When an O atom (bonded to 1 In and 2 Zn; to 2 In and 2 Zn without the defect; 2.57 Å from the defect) at an O vacancy (charge 0; the missing O was bonded to 3 In and 1 Zn; nearest metals Zn at 1.5 Å, In at 2.0 Å, In at 2.4 Å, In at 2.7 Å and In at 3.4 Å) in amorphous In-Ga-Zn oxide (In:Ga:Zn = 3:1:2) is calculated with LAK on r²SCAN geometries (remark: such values missed their lab check; a learned potential made the glass; includes a lasting rearrangement of the glass), the nuclear quadrupole coupling constant C_Q of ¹⁷O is -3.54 MHz.
We ran RPBE on a single Si adatom on Mo(110) (remark: the same calculation in r2SCAN+rVV10 missed its lab check on barriers) and found that its hopping barrier along the easiest diffusion direction is 0.698 eV.
We ran optB88-vdW//rev-vdW-DF2 on the surface reaction CH$_{3}$CH(CH$_{3}$)CH$_{2}$CH(CH$_{3}$)CH$_{3}$_ads → CH$_{3}$CH(CH$_{3}$)CH$_{2}$C(CH$_{3}$)CH$_{3}$_ads + H_ads on single-crystal Ru(0001) (remark: the same calculation in rev-vdW-DF2 missed its lab check) and found that its activation energy (E$_{a}$) relative to the adsorbed reactant state is 0.95 eV and its energy of the activated complex relative to the reactant in the gas phase is 0.06 eV.
When tantalum mononitride (TaN) [P$\bar{6}$m2] (WC-type structure, under a constant hydrostatic tension of 2 GPa, in shear on (0001) along [1-100], other stresses relaxed, stress and strain counted from the hydrostatic state) is calculated with r2SCAN meta-GGA, the volumetric strain at a shear strain of 1.4% is 0.0 %, the volumetric strain at a shear strain of 3.5% is 0.1 %, the volumetric strain at a shear strain of 7% is 0.4 %, the volumetric strain at a shear strain of 10.5% is 0.9 %, the volumetric strain at a shear strain of 12.2% is 1.2 % and the volumetric strain at a shear strain of 14% is 1.6 %.
We ran r2SCAN meta-GGA on the SnS monolayer (SnS structure type) (at -1% biaxial strain, in a form with no polar shift, on the polar form's lattice) (remark: not checked against measurements) and found that its ΔE vs. the polar structure is 196.36 meV per 4-atom cell.
We ran rev-vdW-DF2//r²SCAN+rVV10 on the reaction Mo(C6H6)2 → Mo(C6H6)* + C6H6 on AlN(0001) with 0.75 ML NH$_{2}$ + 0.25 ML NH$_{3}$ on the surface Al atoms (1.00 nm² cell) (remark: r2SCAN+rVV10 missed its lab check on barriers; a lower path may exist; a structure isn't fully relaxed; from a constrained structure, not a true saddle; the polar slab has an unscreened field) and found that its transition-state energy referenced to the reactants at infinite separation is 1.54 eV.
When an In atom (neighbours O at 2.04, 2.14, 2.23 and 2.31 Å; H at 1.86 Å; nearest metal In at 3.13 Å; 1.86 Å from the defect) at an O vacancy holding two H (charge 0; as two H on metals; the missing O was bonded to 3 In and 1 Zn; nearest metals In at 2.0 Å, In at 2.2 Å, In at 2.3 Å, Zn at 3.1 Å and Ga at 3.6 Å) in amorphous oxide with a metal composition of In:Ga:Zn = 2:1:1 is calculated with r2SCAN meta-GGA (remark: not checked against measurements; a learned potential made the glass; with the core hole its sign may differ), the initial-state In 1s core-level binding energy shift relative to the In average in the defect-free film is 0.55 eV and the initial-state In 1s core-level binding energy shift relative to the same atom in the defect-free structure is -0.02 eV.
We ran r2SCAN meta-GGA on substitutional Al on the Ga site next to substitutional Li on the Zn site in IGZO (InGaZnO$_{4}$) [P2/m] (Ga and Zn ordered in rows, charge -1) and found that its q$_{Bader}$(O) for one atom 1.2 Å from the defect center is -1.41 e, its q$_{Bader}$(O) for one atom 1.5 Å from the defect center is -1.44 e, its q$_{Bader}$(O) for one atom 2.6 Å from the defect center is -1.32 e, its mean Bader charge per atom for 2 O atoms lying 2.7 Å from the defect center is -1.44 e, its q$_{Bader}$(Ga) for one atom 2.7 Å from the defect center is 1.92 e and its mean Bader charge per atom for 2 Zn atoms lying 2.8 Å from the defect center is 1.33 e.
We ran HSE06 hybrid DFT on O vacancy with added Cl near the amorphous SiO$_{2}$/amorphous InGaZnO$_{4}$ interface (model 2) (5.7 Å into the amorphous SiO2 from interface 1) (remark: one site in one model; one charge is only metastable; this method missed its lab check) and found that its +1/0 trap level above the valence band edge of amorphous InGaZnO$_{4}$ is 3.75 eV.
When the reaction N2H4(g) → N2H3* + H* (dissociative adsorption; N2H3 goes to the Ga atom and H to the N atom) at two bonded surface atoms (bare Ga and bare N) on clean (10$\bar{1}$0) surface of GaN (1.32 nm² cell) is calculated with ωB97M-V//r²SCAN+rVV10 (remark: r2SCAN+rVV10 missed its lab check on barriers), the E$_{a}$ (relative to the adsorbed state) is 0.70 eV, the apparent barrier referenced to separated reactants is -1.41 eV and the energy barrier of the reverse step is 1.77 eV.
We ran PBEsol on HSE06 geometries on P on Si's site next to P on Si's site in β-Si3N4 [P63/m] (charge -1, spin 1/2, about C1 symmetry, nucleus: Si with 4 N at 1.72 to 1.74 Å, 2.59 Å from the atom with the most spin) (remark: this charge is never the stable one) and found that its integrated spin magnetization in the atom's Voronoi volume is 0.045 electrons.
We ran ωB97X-D3(BJ) on the reactant complex of the gas-phase reaction Hf(N(CH3)2)3Cp + Si(OH)(NH2)3 → Hf(OSi(NH2)3)(N(CH3)2)3 + CpH (singlet; second reactant: a molecular model of a silanol on nitride; surface modeled: silicon nitride) and found that its S − S(separated reactants) at 298 K and 1 bar is -198.9 J/(mol K) and its q$_{Hirshfeld}$ (first reactant fragment) is 0.08 e.